AMSET without the carriers' screening of phonons (r²SCAN's bands fitted to HSE06's, with spin-orbit coupling) predicts that Cd4S3Se (Pmn2_1) has an AMSET hole drift mobility at T = 600 K of 5 cm²/Vs, a maximum p-type power factor at 600 K from AMSET of 7.6 μW/(cm K²), a Seebeck coefficient calculated with AMSET at 600 K and a hole concentration of 10¹⁹ cm⁻³ of 446 μV/K, a p-type zT_max at 600 K for an assumed κ_lat of 0.31, a hole drift mobility along the second-best axis at T = 600 K from AMSET of 5 cm²/Vs and a Fröhlich scattering rate for holes in the pristine material at 600 K of 247.6 per ps. AMSET, without screening, in r²SCAN with spin-orbit coupling gives Ba3BiN (P6_3/mmc) (temperature: 600, carriers: holes, doping: 19) an AMSET hole drift mobility at T = 600 K of 27 cm²/Vs, a Seebeck coefficient calculated with AMSET at 600 K and a hole concentration of 10¹⁹ cm⁻³ of 277 μV/K and a maximum p-type power factor at 600 K from AMSET of 4.6 μW/(cm K²). AMSET without the carriers' screening of phonons (r²SCAN's bands fitted to HSE06's, with spin-orbit coupling) predicts that Bi2MgTe4 (R-3m) has an AMSET hole drift mobility at T = 600 K of 22 cm²/Vs, a maximum p-type power factor at 600 K from AMSET of 5.7 μW/(cm K²), a Seebeck coefficient calculated with AMSET at 600 K and a hole concentration of 10¹⁹ cm⁻³ of 216 μV/K, a p-type zT_max at 600 K for an assumed κ_lat of 0.29, a hole drift mobility along the second-best axis at T = 600 K from AMSET of 31 cm²/Vs and a Fröhlich scattering rate for holes in the pristine material at 600 K of 148.4 per ps. AMSET without the carriers' screening of phonons (r²SCAN's bands fitted to HSE06's, with spin-orbit coupling) gives chalcopyrite As2CdSi an AMSET hole drift mobility at T = 600 K of 89 cm²/Vs, a maximum p-type power factor at 600 K from AMSET of 26.0 μW/(cm K²), a Seebeck coefficient calculated with AMSET at 600 K and a hole concentration of 10¹⁹ cm⁻³ of 324 μV/K, a p-type zT_max at 600 K for an assumed κ_lat of 0.68, a hole drift mobility along the second-best axis at T = 600 K from AMSET of 75 cm²/Vs and a Fröhlich scattering rate for holes in the pristine material at 600 K of 44.2 per ps.